First-principles data

V<sub>4</sub>SiAs<sub>4</sub> (P4/mcc, no. 124); r²SCAN+rVV10; crystal density 6.16 g/cm^3; energy relative to competing phases 147 meV per atom; cohesion energy 4.55 eV atom⁻¹; DOS at the Fermi level 0.59 per eV per atom
Ca2La3Ge5 (P63/mmc); DFT-r2SCAN; crystal density 4.92 g/cm^3; energy relative to competing phases 195 meV per atom; cohesion energy 4.23 eV atom⁻¹; DOS at the Fermi level 0.96 per eV per atom
zircon-type ScAsO4 (I41/amd), no spin; r²SCAN+U; crystal density 4.41 g/cm^3
Be<sub>2</sub>CON<sub>2</sub> (Pnma, no. 62); r²SCAN+rVV10; crystal density 2.31 g/cm^3; energy relative to competing phases 84 meV per atom; cohesion energy 6.01 eV atom⁻¹
CaAlO<sub>2</sub> (P1, no. 1); DFT-r2SCAN; crystal density 3.24 g/cm^3; energy relative to competing phases 61 meV per atom; cohesion energy 5.80 eV atom⁻¹; DOS at the Fermi level 0.04 per eV per atom
Hf2NbFe (P-3m1), no spin; DFT-r2SCAN; crystal density 11.88 g/cm^3; cohesion energy 5.86 eV atom⁻¹; DOS at the Fermi level 1.147 per eV per atom
CuVO<sub>2</sub> (R-3m, no. 166); r²SCAN+rVV10; crystal density 5.67 g/cm^3; energy relative to competing phases 118 meV per atom; cohesion energy 5.58 eV atom⁻¹
CsK<sub>2</sub>LiGe<sub>3</sub>Si (Pnma, no. 62); DFT-r2SCAN; crystal density 3.09 g/cm^3; energy relative to competing phases 5 meV per atom; cohesion energy 2.82 eV atom⁻¹